At the DD-PBE0 on HSE06 geometries level, the vacancy-vacancy pair (V_O–V_O) in zircon-type ZrSiO₄ (charge -3, spin 1/2, about C1 symmetry, nucleus: Zr with 6 O at 2.13 to 2.72 Å and 1 Zr at 3.09 Å, 3.09 Å from the atom with the most spin) (remark: hardly checked against measurements for such a metal; the orbital term is left out, and may be large; the isotropic part lacks core polarization) shows a b(⁹¹Zr) (axial hf coupling, A∥ = a + 2b) of -9.55 MHz.
At the HSE06 hybrid DFT level, the W-Al pair (W_Hf–Al_Zr) in ordered Hf₀.₅Zr₀.₅O₂ (Pc, No. 7) (polar orthorhombic phase, Hf and Zr in alternate (001) planes, charge -3, spin 1, about C1 symmetry, nucleus: Zr with 7 O at 2.06 to 2.45 Å and 1 W at 2.77 Å, 2.77 Å from the atom with the most spin) (remark: hardly checked against measurements for such a metal; the isotropic part lacks core polarization) shows a b(⁹¹Zr) (axial hf coupling, A∥ = a + 2b) of 1.79 MHz.
At the DD-PBE0 on HSE06 geometries level, a substitutional Se impurity at the O site (Se_O) in m-ZrO₂ (charge -1, spin 1/2, on the O site with 3 Zr at a mean 2.09 Å, about C1 symmetry, nucleus: Zr with 7 O at 2.06 to 2.29 Å, 3.13 Å from the atom with the most spin) (remark: hardly checked against measurements for such a metal; the orbital term is left out, and may be large; the isotropic part lacks core polarization) shows a b(⁹¹Zr) (axial hf coupling, A∥ = a + 2b) of -6.57 MHz.